## fcc Cu Σ9 (221)[1-10] symmetrical tilt grain boundary with Mn impurity, solute coverage of one atom per 0.77 nm²
DFT-PBEsol results
remark: the same calculation in r2SCAN missed its lab check
segregation energy from a substitutional site in bulk Cu (negative if bound) (most stable site): -0.04 eV